Calculated properties

antiperovskite Mn3PtN (110), half a layer of Mn termination above MnPtN by r²SCAN -> outer atoms move out from slab middle (Mn) -0.29 Å